Simulation summary

hexagonal Zr₅CuBi₃ in P6₃/mcm / r2SCAN+rVV10 / shear modulus 66 GPa / Young's modulus 167 GPa
ZrSe₃(001)/Si(100) stack, fit 3 / r2SCAN+rVV10 / work of separation 0.973 J/m² / shortest distance across 2.34 Å / interface dipole 0.445 eV
Al0.3125In0.6875P/Al0.5625In0.4375As interface, pseudomorphic on Al0.5625In0.4375As(001) / HSE06 + spin-orbit coupling / electron barrier from the first layer into the second -0.0961 eV / hole barrier from the first layer into the second -0.225 eV / calculated first layer's gap 1.91 eV / calculated second layer's gap 1.59 eV
P-4m2 InGaAs2(100) [zincblende (110)] on Cmcm MgTi2O5(001) / r2SCAN+rVV10 with HSE06 band edges / valence offset (film less substrate) 2.80 eV / conduction offset (film less substrate) -1.09 eV
Zr–a-HfSiO₄ interface / r²SCAN (remark: a learned potential made the glass; this method failed a lab check: effective work function on HfO₂) / effective work function 4.00 eV
trigonal Ti₃C₂ in P-3m1, no spin / r²SCAN / shear modulus 45 GPa / Young's modulus 124 GPa
Au(111)/Sb₂O₃(100) (valentinite structure) / r2SCAN+rVV10 with HSE06 band edges / electron barrier 1.33 eV
cubic CdS(110)/Ho₂O₃(110) stack / r2SCAN+rVV10 / work of separation 0.762 J/m² / shortest distance across 2.23 Å / interface dipole 1.64 eV
Cu₃Au(111)/Sr₂Si(100) stack / r2SCAN+rVV10 (remark: this method failed a lab check: work of separation) / work of separation 1.81 J/m²
LaP(100)/InAs(100) / r2SCAN+rVV10 with HSE06 band edges / valence offset (film less substrate) -0.260 eV / conduction offset (film less substrate) -0.476 eV
Cu₂GeSe₃(010)/SrTiO₃(110) / r2SCAN+rVV10 with HSE06 band edges / valence offset (film less substrate) 2.87 eV / conduction offset (film less substrate) 0.0188 eV
rhombohedral NiB₄ in R-3m / r²SCAN / density 4.65 g/cm³ / energy above competing phases 65 meV/atom / cohesive energy 5.92 eV/atom / states at Fermi level 0.16 per eV per atom